ScMo2Al4 (I4/mmm), neutral C interstitial, 28-atom cell by HSE06 -> density of states within about 0.4 eV of the Fermi energy 0.318 states/eV per atom
Cu3Au-type TaIr3, Fe_Ir center, 1-in-24 replacement by MS-PBEl -> density of states within about 0.4 eV of the Fermi energy 0.417 states/eV per atom
Rh3Bi2S2 (R-3m), neutral V_Bi center (6-fold site), 28-atom host supercell, chemical potentials taken from the elemental phases by WC (remark: doubtful: it includes the strain energy of another functional's geometry) -> formation energy E_f 2.35 eV
Rb2NaNiF6 (Fm-3m), (110)-oriented surface, 5.9 Å thin film by r2SCAN -> mean nearest-neighbour distance 2.083 Å, z_max − z_min of the slab's atomic positions 5.199 Å, smallest interatomic separation 1.786 Å
FeGa3 (iron trigallide) (P42/mnm), Co_Fe center, 1-in-8 replacement by optPBE-vdW (remark: doubtful: it includes the strain energy of another functional's geometry) -> substitutional energy 0.01 eV
1T-PtSe2 (P-3m1), Sn substituting for Se, 1 in 18 by HSE06+D3(BJ) -> density of states within about 0.4 eV of the Fermi energy 0.076 states/eV per atom
WMo2O8, neutral V_O center (2-fold site) in a sheet, 33-atom host supercell by optPBE-vdW (remark: doubtful) -> electron work function 6.15 eV
Zr4NbN4 (I4/m) by PBEsol+DMFT -> highest long-lived on-site d-electron moment in the paramagnetic (PM) phase 0.125 μB, maximum instantaneous local moment of a d shell 1.663 μB, quasi-particle mass in units of the bare band mass 1.052
SrAuCuSi2 (I-4m2), (100)-oriented surface, 6.4 Å thin film by r2SCAN+SOC -> electron work function 3.85 eV
TiNbAl (P63/mmc) by SCAN+rVV10 -> formation energy from the elements -0.37 eV/atom
Sr2FeO3F (I4mm), neutral V_F center, 28-atom host supercell by HSE06 -> mean radial displacement of the defect's first coordination shell (positive outward) -0.009 Å, greatest distance moved by any host atom 0.362 Å
SnSi6C (P3m1), neutral C_Si center (site 2 of 6), 32-atom host supercell, chemical potentials taken from the elemental phases by LDA (remark: doubtful: it includes the strain energy of another functional's geometry) -> formation energy E_f 1.47 eV
ordered Cs0.5K0.5O4Br0.5Cl0.5 (R3m) by HSE06+BSE -> ground-state direct-exciton binding energy 3.493 eV, first bright exciton energy EX 4.309 eV
Ag2GeS3 (Cm), Mg_Ag center, 1-in-12 replacement by r2SCAN (remark: doubtful) -> substitutional energy -1.86 eV
Ta2NbMo8 (C2/m), (001) surface, 6.8 Å film by r2SCAN -> electron work function 3.72 eV
ordered Cd0.8Mg0.2S0.6Se0.4 (Cm) by SevenNet-0 (machine-learned potential) -> polycrystalline shear modulus in the Voigt-Reuss-Hill approximation 13.00 GPa, Young's modulus (Voigt–Reuss–Hill average) 35.70 GPa, maximum zone-centre vibrational frequency of the computational cell 308.1 cm⁻¹, Poisson's ratio (Hill) 0.373, longitudinal wave speed cL in a polycrystal 3.796 km/s, polycrystalline transverse sound velocity 1.706 km/s
HfFeNiSi2 (I-4m2), (100)-oriented surface, 5.5 Å thin film by r2SCAN -> calculated electronic band gap 0.00 eV
PdSnS (P213) by PBEsol -> polycrystalline shear modulus in the Voigt-Reuss-Hill approximation 48.73 GPa, Young's modulus (Voigt–Reuss–Hill average) 127.7 GPa, stiffness matrix element C11 190.8 GPa, stiffness matrix element C12 72.59 GPa, stiffness matrix element C44 42.80 GPa, Poisson's ratio (Hill) 0.310
BaPt2As2 (I4/mmm), neutral Pt vacancy, 25-atom cell by HSEsol -> density of states within about 0.4 eV of the Fermi energy 0.329 states/eV per atom
YZrHCl (R3m), (11-20) surface, 7.0 Å film by PET-MAD-S 1.6 (machine-learned potential) -> surface energy per unit area 0.86 J m-2
HfTi5AlC3 (R3m), neutral Ti_Al center, 40-atom host supercell, chemical potentials taken from the elemental phases by SevenNet-0 (machine-learned potential) -> formation energy E_f 0.84 eV
Ba2AuO4 (I4/mmm), (001)-oriented surface, 19.3 Å thin film by optPBE-vdW (remark: doubtful) -> electron work function 3.39 eV
ordered Cd0.75Zn0.25S (Cc) by r2SCAN+rVV10 -> calculated largest eigenvalue gap in the neighborhood of the Fermi level 1.632 eV, calculated energy gap between occupied and unoccupied states 1.632 eV
cubic aluminum phosphide, Se_Al center, 1-in-27 replacement by PBEsol (remark: doubtful) -> total magnetization of the cell 0.238 μB, largest atomic spin magnetic moment 0.033 μB
TaWN (P31m), (10-10)-oriented surface, 9.0 Å thin film by r2SCAN -> surface energy per unit area 2.65 J m-2
Ca2MgIn6 (P-3m1), (11-20)-oriented surface, 9.6 Å thin film by TM -> electron work function 3.91 eV
EuAuAs (P63/mmc), (11-20)-oriented surface, 4.4 Å thin film by HISS (remark: doubtful: it includes the strain energy of another functional's geometry) -> surface energy per unit area 0.91 J m-2
WMo2Cr (P4mm), (110)-oriented surface, 4.3 Å thin film by HSE06 -> calculated electronic band gap 0.00 eV
InAu2Sb (P-6m2) by HSE06 (remark: doubtful: it includes the strain energy of another functional's geometry) -> formation energy from the elements -0.16 eV/atom
HfZrMoZn (P4mm), (110)-oriented surface, 11.9 Å thin film by HSE12+SOC -> density of states within about 0.2 eV of the Fermi energy 0.659 states/eV per atom
TiNb2WAl12 (Cmm2), neutral V_Al center (next to 8 Al, 3 Nb and 1 W), 48-atom host supercell, chemical potentials taken from the elemental phases by r2SCAN-L (remark: doubtful: it includes the strain energy of another functional's geometry) -> formation energy E_f 1.72 eV
RbAgF2 (R-3m), (10-10) surface, 3.5 Å film by HSE06 -> calculated electronic band gap 3.54 eV